- trigonal B2 F2 O3 Pb1 (P31m): r2SCAN (remark: without LO-TO splitting) ω_max(Γ) 1007 cm-1
- monoclinic Ca2 Nb1 O6 Pd1 (P21/m): r2SCAN (remark: without LO-TO splitting) ω_max(Γ) 810 cm-1